DFT results

At the r²SCAN+rVV10 level, a single Ta atom adsorbed on Cu(100) (adsorption only, no surface reaction) (remark: this method missed its lab check) shows an adatom binding energy Eb, free-atom reference (positive = bound) of 4.60 eV.